crystal & space group & case & method & remark & principal ⁶⁹Ga hyperfine value (smallest in size) [MHz] & principal ⁶⁹Ga hyperfine value (middle in size) [MHz] & principal ⁶⁹Ga hyperfine value (largest in size) [MHz] \\
\hline
GaN (gallium nitride) & - & Mn$_{Ga}$, charge -1, spin 5/2, about C3v symmetry, nucleus: Ga with 4 N at 1.95 Å, 5.18 Å from the atom with the most spin & DFT-HSE06 & the isotropic part lacks core polarization & 1.60 & 1.60 & 2.31 \\
β-Ga2O3 & C2/m & vacancy of Ga, charge 0, spin 1/2, on the Ga site with 4 O at a mean 1.84 Å, about C1 symmetry, nucleus: Ga with 4 O at 1.83 to 1.85 Å, 3.98 Å from the atom with the most spin & DFT-HSE06 & this charge is never the stable one; the isotropic part lacks core polarization & 2.27 & 2.67 & 5.28 \\
GaAs (gallium arsenide) & - & As$_{Ga}$, charge +1, spin 1/2, about Td symmetry, nucleus: Ga with 4 As at 2.44 to 2.47 Å, 2.47 Å from the atom with the most spin, mean of 12 alike & DFT-HSE06 & the isotropic part lacks core polarization & -11.1 & -12.8 & -13.4 \\
monoclinic InGaZnO$_4$ (IGZO) & P2/m, monoclinic & V$_{Ga}$-W$_{In}$ associate, Ga and Zn ordered in rows, charge +2, spin 1, on the In site with 6 O at a mean 2.19 Å, about C1 symmetry, nucleus: Ga with 5 O at 1.86 to 2.17 Å, 4.01 Å from the atom with the most spin & DFT-HSE06 & the isotropic part lacks core polarization & -45.6 & -46.3 & -47.5 \\
quartz (silica) & P3$_2$21, trigonal & P$_{Si}$-Ga$_{Si}$ associate, charge -1, spin 1/2, about C1 symmetry, nucleus: Ga with 4 O at 1.79 to 1.83 Å, part of the defect, 3.14 Å from the atom with the most spin & DFT-HSE06 & this charge is never the stable one; the isotropic part lacks core polarization & -3.88 & -4.42 & -4.92 \\